Simulation summary

Calculations on the Pt-Cu-Ni-Al compound Pt3CuNiAl3 (I4mm, No. 107) (biaxially strained by -1% in the (100) plane) with DFT (PBEsol) yield a volume per atom of 13.7 Å³/atom.